Calculated properties

At the r2SCAN ΔSCF level, Si on Hf's site next to a vacancy of O in monoclinic HfO2 (P21/c) (charge 0, on the O site with 3 Hf at 2.04 to 2.14 Å, atom: Hf with 6 O at 2.01 to 2.16 Å, 2.2 Å from the defect) (remark: such values missed their lab check, which had only other elements; the frozen core may make Hf's shifts 10 to 20% too large) shows a ΔBE(Hf 4f) vs. defect-free bulk of 0.21 eV, an initial-state term of ΔE_B(Hf 4f) (defective minus perfect crystal) of 0.35 eV and a final-state contribution to the Hf 4f core-level shift relative to the perfect crystal of -0.14 eV.